{"formula": "Al₄CuTi", "sg": "No. 123", "xc": "MACE-MPA-0 (machine-learned potential)", "single-crystal elastic constant C44 [GPa]": 58.98, "ν_VRH": 0.345}
{"formula": "AlIn₃P₂Sb₂", "sg": "No. 156", "xc": "DFT-PBEsol", "single-crystal elastic constant C44 [GPa]": 20.74, "ν_VRH": 0.298, "H_V (empirical estimate) [GPa]": 3.860, "longitudinal wave velocity of the polycrystalline aggregate [km/s]": 4.243, "S-wave velocity of the polycrystalline material [km/s]": 2.275, "elastic Debye temperature θ_D [K]": 247.8}
{"formula": "In₃CuSb₂S₂", "sg": "No. 115", "xc": "HSE12s", "single-crystal elastic constant C44 [GPa]": 29.87, "ν_VRH": 0.309, "longitudinal wave velocity of the polycrystalline aggregate [km/s]": 3.951, "S-wave velocity of the polycrystalline material [km/s]": 2.078, "elastic Debye temperature θ_D [K]": 228.4}
{"formula": "Cu2TeI6", "sg": "R-3", "xc": "PET-MAD-S 1.6+D3(BJ) (machine-learned potential)", "single-crystal elastic constant C44 [GPa]": 6.08, "ν_VRH": 0.274}
{"formula": "Ga4AlN2As3", "sg": "R3m", "xc": "PET-OMat-S (machine-learned potential)", "single-crystal elastic constant C44 [GPa]": 36.83, "ν_VRH": 0.285, "H_V (empirical estimate) [GPa]": 6.013, "longitudinal wave velocity of the polycrystalline aggregate [km/s]": 5.121, "S-wave velocity of the polycrystalline material [km/s]": 2.807, "elastic Debye temperature θ_D [K]": 353.2}
{"formula": "AlAuZr", "sg": "No. 216", "xc": "DFT-PBEsol", "single-crystal elastic constant C44 [GPa]": 65.68, "ν_VRH": 0.305, "longitudinal wave velocity of the polycrystalline aggregate [km/s]": 4.894, "S-wave velocity of the polycrystalline material [km/s]": 2.592, "elastic Debye temperature θ_D [K]": 315.8}
{"formula": "ordered Sn₀.₆Si₀.₄", "sg": "No. 141", "xc": "MACE-MPA-0 (machine-learned potential)", "single-crystal elastic constant C44 [GPa]": 21.42, "ν_VRH": 0.356, "H_V (empirical estimate) [GPa]": 2.631, "longitudinal wave velocity of the polycrystalline aggregate [km/s]": 4.037, "S-wave velocity of the polycrystalline material [km/s]": 1.907, "elastic Debye temperature θ_D [K]": 209.0}
{"formula": "RbHgInF6", "sg": "P312", "xc": "SevenNet-0 (machine-learned potential)", "single-crystal elastic constant C44 [GPa]": 8.71, "ν_VRH": 0.321, "longitudinal wave velocity of the polycrystalline aggregate [km/s]": 2.675, "S-wave velocity of the polycrystalline material [km/s]": 1.375, "elastic Debye temperature θ_D [K]": 166.8}
{"formula": "Cd₃ZnSTe₃", "sg": "No. 160", "xc": "PET-OMat-S (machine-learned potential)", "single-crystal elastic constant C44 [GPa]": 13.33, "ν_VRH": 0.326, "longitudinal wave velocity of the polycrystalline aggregate [km/s]": 3.368, "S-wave velocity of the polycrystalline material [km/s]": 1.710, "elastic Debye temperature θ_D [K]": 179.8}
{"formula": "BiMg₂N", "sg": "No. 166", "xc": "PET-OMat-S (machine-learned potential)", "single-crystal elastic constant C44 [GPa]": 7.33, "ν_VRH": 0.328}
{"formula": "Al₃PdSr", "sg": "No. 107", "xc": "PET-OMat-S (machine-learned potential)", "single-crystal elastic constant C44 [GPa]": 37.22, "ν_VRH": 0.303, "longitudinal wave velocity of the polycrystalline aggregate [km/s]": 5.003, "S-wave velocity of the polycrystalline material [km/s]": 2.660, "elastic Debye temperature θ_D [K]": 319.8}
{"formula": "Au₃Ca₂Si", "sg": "No. 166", "xc": "MACE-MPA-0 (machine-learned potential)", "single-crystal elastic constant C44 [GPa]": 20.60, "ν_VRH": 0.352, "longitudinal wave velocity of the polycrystalline aggregate [km/s]": 3.338, "S-wave velocity of the polycrystalline material [km/s]": 1.595, "elastic Debye temperature θ_D [K]": 195.0}
{"formula": "ordered PdIn₀.₅Al₀.₅", "sg": "No. 123", "xc": "SevenNet-l3i5 (machine-learned potential)", "single-crystal elastic constant C44 [GPa]": 26.70, "ν_VRH": 0.418, "longitudinal wave velocity of the polycrystalline aggregate [km/s]": 3.895, "S-wave velocity of the polycrystalline material [km/s]": 1.462, "elastic Debye temperature θ_D [K]": 193.8}
{"formula": "CaAl2Si2O8", "sg": "P-3", "xc": "MACE-MPA-0 (machine-learned potential)", "single-crystal elastic constant C44 [GPa]": 34.00, "ν_VRH": 0.293, "longitudinal wave velocity of the polycrystalline aggregate [km/s]": 7.595, "S-wave velocity of the polycrystalline material [km/s]": 4.110, "elastic Debye temperature θ_D [K]": 576.8, "experiment": "CaAl2Si2O8 (P-1): Debye temperature 546 K (298 K, from elastic constants); CaAl2Si2O8 (anorthite, P-1): Poisson's ratio 0.308, longitudinal speed of sound 7.21 km/s, transverse speed of sound 3.8 km/s"}
{"formula": "PtSn₂S₃Se₃", "sg": "No. 156", "xc": "PET-OMat-S+D3(BJ) (machine-learned potential)", "single-crystal elastic constant C44 [GPa]": 14.70, "ν_VRH": 0.268}
{"formula": "SnGe₈Si₃", "sg": "No. 156", "xc": "DFT-PBEsol", "single-crystal elastic constant C44 [GPa]": 37.40, "ν_VRH": 0.235, "H_V (empirical estimate) [GPa]": 6.714, "longitudinal wave velocity of the polycrystalline aggregate [km/s]": 5.212, "S-wave velocity of the polycrystalline material [km/s]": 3.066, "elastic Debye temperature θ_D [K]": 356.1}
{"formula": "InNbF6", "sg": "Fm-3m", "xc": "DFT-PBEsol", "single-crystal elastic constant C44 [GPa]": 0.51, "ν_VRH": 0.402}
{"formula": "Zn4Cu", "sg": "I4/mmm", "xc": "MACE-MPA-0 (machine-learned potential)", "single-crystal elastic constant C44 [GPa]": 22.98, "ν_VRH": 0.360, "longitudinal wave velocity of the polycrystalline aggregate [km/s]": 3.733, "S-wave velocity of the polycrystalline material [km/s]": 1.746, "elastic Debye temperature θ_D [K]": 242.7}
{"formula": "Li2CaOS", "sg": "P4/mmm", "xc": "SevenNet-l3i5 (machine-learned potential)", "single-crystal elastic constant C44 [GPa]": 35.88, "ν_VRH": 0.238, "longitudinal wave velocity of the polycrystalline aggregate [km/s]": 7.400, "S-wave velocity of the polycrystalline material [km/s]": 4.337, "elastic Debye temperature θ_D [K]": 583.6}
{"formula": "AlInBaTe₄", "sg": "No. 125", "xc": "MACE-MPA-0 (machine-learned potential)", "single-crystal elastic constant C44 [GPa]": 12.88, "ν_VRH": 0.230, "longitudinal wave velocity of the polycrystalline aggregate [km/s]": 2.687, "S-wave velocity of the polycrystalline material [km/s]": 1.591, "elastic Debye temperature θ_D [K]": 154.2}
{"formula": "AlInCdSe₄", "sg": "No. 82", "xc": "PET-OMat-S (machine-learned potential)", "single-crystal elastic constant C44 [GPa]": 23.77, "ν_VRH": 0.265, "longitudinal wave velocity of the polycrystalline aggregate [km/s]": 3.249, "S-wave velocity of the polycrystalline material [km/s]": 1.839, "elastic Debye temperature θ_D [K]": 198.2}
{"formula": "Bi₂TaHf₃P₂", "sg": "No. 156", "xc": "PET-OMAD-S (machine-learned potential)", "single-crystal elastic constant C44 [GPa]": 103.5, "ν_VRH": 0.303, "longitudinal wave velocity of the polycrystalline aggregate [km/s]": 4.035, "S-wave velocity of the polycrystalline material [km/s]": 2.144, "elastic Debye temperature θ_D [K]": 261.6}
{"formula": "Cd2SnSiSb4", "sg": "I-4", "xc": "SevenNet-l3i5 (machine-learned potential)", "single-crystal elastic constant C44 [GPa]": 12.54, "ν_VRH": 0.371, "longitudinal wave velocity of the polycrystalline aggregate [km/s]": 3.161, "S-wave velocity of the polycrystalline material [km/s]": 1.432, "elastic Debye temperature θ_D [K]": 148.3}
{"formula": "VZr₅C₂N₄", "sg": "No. 187", "xc": "PET-OMAD-S (machine-learned potential)", "single-crystal elastic constant C44 [GPa]": 99.95, "ν_VRH": 0.265, "longitudinal wave velocity of the polycrystalline aggregate [km/s]": 7.583, "S-wave velocity of the polycrystalline material [km/s]": 4.290, "elastic Debye temperature θ_D [K]": 629.6}